Calculated properties

Within r²SCAN, the C–Ge complex (C_Si–Ge_Si) in low quartz (SiO2) (C1-symmetric defect with net charge 0) is found to have an average distance between the defect C atom and 4 neighboring O atoms of 1.392 Å and a net spin magnetic moment of 0 Bohr magnetons. Within HSE06 at r²SCAN's lattice, C in an interstitial position (C_i) in m-HfO2 (C1-symmetric defect with net charge +4) (remark: the structure may be metastable in r2SCAN) is found to have an average distance between the defect C atom and 4 neighboring O atoms of 1.394 Å.